Computed values

Cu8Al, (100)-oriented slab, approx. thickness: 8 Å, orientation: {110} (parent cubic basis), substitution: Ag for outermost Cu by DFT (LDA) (remark: doubtful) → density of states within about 0.2 eV of the Fermi energy 0.293 states/eV per atom
Fe5Al4Si (P4/mmm) by rMS-RPBEl → density of states within about 0.2 eV of the Fermi energy 0.791 states/eV per atom, spin polarization around the Fermi energy -68.23 %, largest single-site spin moment (m_max) 0.848 Bohr magnetons
YNbAsO(100) surface (P4/nmm), film thickness 3.9 Å by DFT (PBEsol) → density of states within about 0.2 eV of the Fermi energy 0.523 states/eV per atom
TaW5Mo (Fmm2) by r²SCAN+SOC → density of states within about 0.2 eV of the Fermi energy 0.381 states/eV per atom
Zr2Ta2WC5(100) surface (C2/m), film thickness 18.4 Å by hybrid DFT (HSE06) → density of states within about 0.2 eV of the Fermi energy 0.209 states/eV per atom
Ir2Co(100) surface (C2/m), film thickness 18.6 Å by hybrid DFT (HSE06) → density of states within about 0.2 eV of the Fermi energy 0.550 states/eV per atom, spin polarization around the Fermi energy -6.74 %, largest single-site spin moment (m_max) 2.376 Bohr magnetons
Sc4InSnC2 (P-6m2) by DFT (PBEsol) → density of states within about 0.2 eV of the Fermi energy 0.481 states/eV per atom, GH 61.94 GPa, Young's modulus E in the Hill approximation 152.6 GPa, c11 194.0 GPa, c12 61.47 GPa, c13 39.93 GPa
MgMnGe, (100) film, about 8 Å thick, with Zn for the outermost Mg by DFT (r2SCAN) → density of states within about 0.2 eV of the Fermi energy 0.570 states/eV per atom, spin polarization around the Fermi energy -28.99 %, largest single-site spin moment (m_max) 3.703 Bohr magnetons
TiTa4W5 (P4/mmm) by DFT (PBEsol) → density of states within about 0.2 eV of the Fermi energy 0.885 states/eV per atom, GH 73.73 GPa, Young's modulus E in the Hill approximation 201.5 GPa, c11 365.8 GPa, c12 184.1 GPa, c13 201.9 GPa
Sc3CuAl2(101) surface (P4/mmm), film thickness 6.1 Å by DFT (PBEsol) → density of states within about 0.2 eV of the Fermi energy 0.872 states/eV per atom
VNbO4(001) surface (P2/c), film thickness 7.5 Å by DFT (PBEsol) → density of states within about 0.2 eV of the Fermi energy 0.326 states/eV per atom, spin polarization around the Fermi energy 95.96 %, largest single-site spin moment (m_max) 1.508 Bohr magnetons
Np2Ni2In (P4/mbm) by rVV10 (remark: not the ground state) → density of states within about 0.2 eV of the Fermi energy 2.043 states/eV per atom, spin polarization around the Fermi energy 65.52 %, largest single-site spin moment (m_max) 3.433 Bohr magnetons
Sc2ZrZn (P4/mmm) by optB88-vdW → density of states within about 0.2 eV of the Fermi energy 1.123 states/eV per atom
MgZrPdZn(110) surface (F-43m), film thickness 9.2 Å by DFT (PBEsol) → density of states within about 0.2 eV of the Fermi energy 0.672 states/eV per atom
RhPt3In(001) surface (Cmcm), film thickness 7.9 Å by HSE12 → density of states within about 0.2 eV of the Fermi energy 0.438 states/eV per atom
WFe5Al4 (P4/mmm) by BEEF-vdW → density of states within about 0.2 eV of the Fermi energy 0.938 states/eV per atom, spin polarization around the Fermi energy -57.09 %, largest single-site spin moment (m_max) 0.810 Bohr magnetons
As3Se4 (R-3m), two-dimensional structure, layer number N = 1 by HSE06+D3(BJ) → density of states within about 0.2 eV of the Fermi energy 0.371 states/eV per atom
Ba3MgAg2(110) surface (P4/mmm), film thickness 8.6 Å by DFT (r2SCAN) (remark: doubtful) → density of states within about 0.2 eV of the Fermi energy 1.078 states/eV per atom
In2BPAs2(100) surface (Imm2), film thickness 7.6 Å by DFT (PBEsol) → density of states within about 0.2 eV of the Fermi energy 0.133 states/eV per atom
Ta4AlSi(100) surface (I422), film thickness 6.2 Å by DFT (LDA) → density of states within about 0.2 eV of the Fermi energy 1.191 states/eV per atom
Zr4PdAu(110) surface (P4/mmm), film thickness 4.7 Å by r²SCAN+D3(BJ)-ATM → density of states within about 0.2 eV of the Fermi energy 1.241 states/eV per atom
fluorite-type PtSn2(110) surface, film thickness 9.1 Å by DFT (PBEsol) → density of states within about 0.2 eV of the Fermi energy 0.320 states/eV per atom
CoNi(001) surface (Pnma), film thickness 9.9 Å by hybrid DFT (HSE06) (remark: doubtful) → density of states within about 0.2 eV of the Fermi energy 0.242 states/eV per atom, spin polarization around the Fermi energy 10.64 %
ScZrIrAg (F-43m), (110) surface, 9.3 Å film by vdW-DF-cx → density of states within about 0.2 eV of the Fermi energy 0.842 states/eV per atom
SrIr2Si2(100) surface (I4/mmm), film thickness 8.2 Å by DFT (r2SCAN) → density of states within about 0.2 eV of the Fermi energy 0.354 states/eV per atom
WMoAl2(110) surface (P4mm), film thickness 4.6 Å by DFT (PBEsol) → density of states within about 0.2 eV of the Fermi energy 0.387 states/eV per atom
Ca2Pd (P-62m) by DFT (LDA) → density of states within about 0.2 eV of the Fermi energy 0.505 states/eV per atom
TaW2Mo(010) surface (Imm2), film thickness 4.5 Å by vdW-DF3-opt1 → density of states within about 0.2 eV of the Fermi energy 1.250 states/eV per atom
LaPdCuSn2 (P4/nmm), (100) surface, 4.5 Å film by rev-vdW-DF2 → density of states within about 0.2 eV of the Fermi energy 0.759 states/eV per atom
Ta5Cr (C2/m) by mBEEF → density of states within about 0.2 eV of the Fermi energy 1.222 states/eV per atom
Pd4NiIn5(101) surface (P4/mmm), film thickness 12.6 Å by r²SCAN+rVV10 → density of states within about 0.2 eV of the Fermi energy 0.388 states/eV per atom
RhAuGa3 (C2/m), (110) surface, 4.4 Å film by DFT (r2SCAN) → density of states within about 0.2 eV of the Fermi energy 0.358 states/eV per atom